Calculated properties

conversion of surface-bound SiCl₂OC(CH₃)(CHC(CH₃)(O)) to surface-bound SiClOC(CH₃)(CHC(CH₃)(O)) plus one Cl adatom on the silicon-terminated (011) face of MnP-type RhSi (b the shortest axis, c the longest) | r2SCAN+rVV10//rev-vdW-DF2 (remark: not checked against measurements) | ΔEr (each adsorbed species calculated separately) -0.67 eV
otherwise clean (2×1)-Si(001) with a lone P atom right below the active site, reaction SiH2* → SiH* + H* (decomposition of an adsorbed fragment; the group's H moves to a surface Si atom that is bonded to its site) bridging neighbouring atoms of two dimers in one row (Si and Si), slab model with a 2.36 nm² lateral cell | r2SCAN+rVV10 (remark: not checked against measurements) | reaction energy (ΔE_rxn) 0.09 eV | reaction energy into the product at the optimal site identified -0.33 eV
reaction Ru(cyclo[C(C(CH3)2)CHCHC(CH3)CHCH])(tmm)* → Ru(tmm)* + cyclo[C(C(CH3)2)CHCHC(CH3)CHCH]* on Ru(0001), tmm: trimethylenemethane | r2SCAN+rVV10//rev-vdW-DF2 (remark: this method puts whole depositions too far uphill) | ΔEr (each adsorbed species calculated separately) -0.62 eV
surface step C₂H₅* + O* → C₂H₄* + OH* on the (321) face of molybdenum | RPBE//rev-vdW-DF2 (remark: not checked against measurements) | ΔEr (each adsorbed species calculated separately) 0.68 eV
a-SiO₂ slab with 4.1 surface OH per nm², reaction O-H* + Mo(cht)(CO)3 → O-Mo(CO)3(cht·H)* (Mo(cht)(CO)3 = tricarbonyl(cycloheptatriene)molybdenum) at a full inhibitor layer of butylphosphonic acid (bound by BuPO3H2 + OH* → PC4H10O3* + H2O; 3.4 per nm²), 1.45 nm² of surface per supercell | ωB97M-V//r2SCAN+rVV10 (remark: not checked against measurements; one patch of a glass that a learned potential made; the slab has a lower form) | reaction energy to the adsorbed products, relative to the separated reactants 0.94 eV
SiH₂F(ads) → SiH₂(ads) + F(ads) on tetragonal MoSi₂(110) (Mo/Si termination) | r2SCAN+rVV10//rev-vdW-DF2 (remark: not checked against measurements) | ΔEr (each adsorbed species calculated separately) 0.08 eV
reaction Hacac* → acac* + H* on Ni/Si-terminated NiSi(111), Hacac: acetylacetone (enol), acac: acetylacetonate | r2SCAN+rVV10//rev-vdW-DF2 (remark: not checked against measurements) | ΔEr (each adsorbed species calculated separately) -1.19 eV
AlN(0001) with 75% of the surface Al atoms bearing NH₂ and 25% bearing NH₃, reaction AcOH → C2H3O2* + H* (AcOH = acetic acid), 1.00 nm² of surface per supercell | ωB97M-V//r2SCAN+rVV10 (remark: not checked against measurements; the polar slab has an unscreened field) | reaction energy to the adsorbed products, relative to the separated reactants -0.75 eV
the reaction CH3CH2CH2CH* → CH3CH2CH2C* + H* on Rh(111) | r2SCAN+rVV10//rev-vdW-DF2 (remark: not checked against measurements; the slab's lower magnetic state isn't used) | ΔEr (each adsorbed species calculated separately) -0.85 eV
the reaction RuF5* + AlCl2* → RuF4* + AlCl2F* on Al-terminated RuAl(100) | rev-vdW-DF2 (remark: this method puts whole depositions too far uphill) | ΔEr (each adsorbed species calculated separately) -2.65 eV
borophosphosilicate glass with three B and two P to 14 Si (modelled as Si28B6P4O75), reaction P=O + HF → P(F)-OH of one molecule with one P=O bond, at one 1.45 Å bond picked as typical, with the attacked P bonded to O at 1.45, O at 1.57, O at 1.57 and O at 1.58 Å, and the double bond's O to P at 1.45 Å, the 1st of 2 such | rev-vdW-DF2 on r2SCAN+rVV10 geometries (remark: the same calculation in r2SCAN+rVV10 missed its lab check on reaction energies; the glass is a bond-switching model) | reaction energy relative to the gas-phase molecule and the pristine glass (negative = exothermic) -0.15 eV
*C₂H₅ → *C₂H₄ + *H on TaSi₂(101̄2) (Si-terminated) | r2SCAN+rVV10//rev-vdW-DF2 (remark: not checked against measurements) | ΔEr (each adsorbed species calculated separately) 0.25 eV
Cu (111), bare, reaction C4H4N* + H2O → pyrrole + OH* at a full inhibitor layer of pyrrole (bound by pyrrole → C4H4N* + ½ H2; 4.0 per nm²), 1.48 nm² of surface per supercell | rev-vdW-DF2//r2SCAN+rVV10 (remark: r2SCAN+rVV10 missed its lab check on layers' densities and losses; other bonds change too) | overall reaction energy, separated reactants to separated products 0.56 eV | reaction energy for desorption of the gaseous product 0.89 eV
dissociation of adsorbed cyclo[C(CH₂CH₃)(SiH)CHCHCHCH] into adsorbed EtCp and SiH on the Si-terminated (111) surface of NiSi₂ | r2SCAN+rVV10//rev-vdW-DF2 (remark: not checked against measurements) | ΔEr (each adsorbed species calculated separately) 0.21 eV
Ta(NH)F₂*-to-Ta(HF)NF* step on an ε-TaN(101̄1) slab terminated by N atoms | rev-vdW-DF2 (remark: this method puts whole depositions too far uphill) | ΔEr (each adsorbed species calculated separately) 1.78 eV
bond scission of adsorbed CH₂CHCH₂ that gives CH₂CHCH* and H* on cobalt (0001) | RPBE//rev-vdW-DF2 (remark: not checked against measurements) | ΔEr (each adsorbed species calculated separately) 0.08 eV
*CH₃NH → *CH₃N + *H on CoSi₂(111) (Si-terminated) | RPBE//rev-vdW-DF2 (remark: not checked against measurements) | ΔEr (each adsorbed species calculated separately) 0.74 eV
decomposition of the TaBr adsorbate to Ta and Br adatoms on aluminum-terminated Al₃Ta(110) | RPBE//rev-vdW-DF2 (remark: this method puts whole depositions too far uphill) | ΔEr (each adsorbed species calculated separately) 0.83 eV
amorphous InGaZnO4 with 6.9 OH per nm², reaction [C6H5N]H* + Hf(NMe2)4 → [C6H5N]Hf(NMe2)3* + HNMe2 (Hf(NMe2)4 = tetrakis(dimethylamido)hafnium) at a full inhibitor layer of aniline (bound by aniline + OH* → C6H6N* + H2O; 4.3 per nm²), 1.16 nm² cell | rev-vdW-DF2//r2SCAN+rVV10 (remark: not checked against measurements; one patch of a glass that a learned potential made; the slab has a lower form) | overall reaction energy, separated reactants to separated products 2.22 eV
native oxide of tungsten, modeled as amorphous WO₃ with 4.1 OH per nm², reaction O-H* + MoO2Cl2 → O-MoO2Cl* + HCl, 1.46 nm² of surface per supercell | ωB97M-V//r2SCAN+rVV10 (remark: not checked against measurements; one patch of a glass that a learned potential made) | annealed-surface reaction energy, separated reactants to separated products -0.26 eV
Al(CH₃)₃Cl* → Al(CH₃)₂Cl* + CH₃* on Al/Co-terminated CoAl(110) | rev-vdW-DF2 (remark: this method puts whole depositions too far uphill) | ΔEr (each adsorbed species calculated separately) -1.09 eV
amorphous Ta2O5 with 4.7 OH per nm², reaction O-[C5H13O2Si]* + MoO2Cl2 → O-MoO2Cl* + [C5H13O2Si]Cl at a full inhibitor layer of trimethoxy(propyl)silane (bound by Si(nPr)(OMe)3 + H* → SiC5H13O2* + CH4O; 1.6 per nm²), less one molecule per cell,, 1.27 nm² cell | rev-vdW-DF2//r2SCAN+rVV10 (remark: not checked against measurements; one patch of a glass that a learned potential made; the separated products may be too high; the slab has a lower form) | overall reaction energy, separated reactants to separated products 0.59 eV
bare TiN(100), reaction [C4H9S]* + Ru(C6H6)(chd) → [C4H9S]Ru(C6H6)* + chd (Ru(C6H6)(chd) = (benzene)(1,3-cyclohexadiene)ruthenium) at a full inhibitor layer of butanethiol (bound by BuSH → C4H9S* + ½ H2; 5.6 per nm²), less one molecule per cell,, 1.78 nm² cell | optB88-vdW//r2SCAN+rVV10 (remark: not checked against measurements; the reference layer relaxed to a lower form) | overall reaction energy, separated reactants to separated products 2.26 eV
bond scission of adsorbed WO₂Br₂ that gives WOBr₂* and O* on tungsten (110) | optB88-vdW//rev-vdW-DF2 (remark: this method puts whole depositions too far uphill; a bond is so stretched that an adsorbate may be little more than its pieces) | ΔEr (each adsorbed species calculated separately) -0.15 eV
otherwise clean pseudomorphic Si₀.₇₅Ge₀.₂₅(001)-2×1 on Si (−1.0% in-plane strain), reaction Cl* + H* → HCl(g) (recombinative desorption) at the two atoms of one dimer (Ge-Cl and Ge-H), slab model with a 2.36 nm² lateral cell | r2SCAN+rVV10 (remark: not checked against measurements; one random arrangement of the alloy) | E_rxn to fully separated products 1.94 eV | reaction energy with products still adsorbed 1.61 eV | energy cost of desorbing the gaseous product from the surface 0.33 eV
HCO(ads) → CO(ads) + H(ads) on Al-terminated γ-TiAl(110) | RPBE//rev-vdW-DF2 (remark: not checked against measurements) | ΔEr (each adsorbed species calculated separately) -0.27 eV
dimerized Si₀.₅Ge₀.₅(100)-(2×1) with all dimer atoms singly capped by hydrogen, etch step (*Si)SiF3 + HF(g) → *SiH + SiF4(g) (HF breaking the last Si-Si back bond; once the site has reacted with 2 HF), starting coordination of the Si site: 3 F at 1.58, 1.59, 1.59 Å + 1 Si at 2.33 Å, scissile bond 2.33 Å, A_cell = 1.22 nm² | HSE06-D3(BJ)//r2SCAN+rVV10 with a ωB97M-V cluster correction (remark: not checked against measurements; may include the relief of strain in an etched pit; one random arrangement of the alloy) | overall reaction energy (isolated reactants to isolated products) -1.42 eV | E(adsorbed products) − E(separated reactants) -1.75 eV | energy required to desorb the volatile reaction product 0.33 eV
isomerization of the cyclic adsorbate cyclo[C(CH)CCHCHCH]* to ring-opened CHCCHCHCHC* on Pt(111) | RPBE//rev-vdW-DF2 (remark: not checked against measurements) | ΔEr (each adsorbed species calculated separately) -0.69 eV
*SiH₃I → *SiH₃ + *I on NbSi₂(101̄2) (Si-terminated) | r2SCAN+rVV10//rev-vdW-DF2 (remark: not checked against measurements) | ΔEr (each adsorbed species calculated separately) -1.55 eV
amorphous Si₃N₄, surface groups: 4.3 NH₂/nm² + 4.3 NH/nm², reaction [C5H7O2]* + Hf(NO3)4 → NO3* + [C5H7O2]Hf(NO3)3 at a full inhibitor layer of acetylacetone (enol) (bound by Hacac + NH2* → C5H7O2* + NH3; 3.4 per nm²), 1.16 nm² of surface per supercell | HSE06-D3(BJ)//r2SCAN+rVV10 (remark: not checked against measurements; its edge-sharing tetrahedra may be unusually reactive; one patch of a glass that a learned potential made; the slab has a lower form) | reaction energy to the adsorbed products, relative to the separated reactants -0.37 eV | overall reaction energy, separated reactants to separated products -0.48 eV
reaction AlH2(dmap)* → AlH2* + dmap* on Al/Ni-terminated NiAl(110), dmap: 1-dimethylamino-2-propoxide | optB88-vdW//rev-vdW-DF2 (remark: this method puts whole depositions too far uphill) | ΔEr (each adsorbed species calculated separately) 0.78 eV
Si(100)-(2×1)-H with singly H-terminated dimer atoms, reaction Si-H* + MoOCl4 → Si-MoOCl3* + HCl (ligand exchange on a hydrogen-ended surface), slab model with a 1.18 nm² lateral cell | HSE06-D3(BJ)//r2SCAN+rVV10 with a ωB97M-V cluster correction (remark: not checked against measurements) | reaction energy ΔE, separated reactants → separated products -0.44 eV | reaction energy to the adsorbed product state, referenced to the separated reactants, before desorption -0.59 eV | energy cost of desorbing the gaseous product from the surface 0.15 eV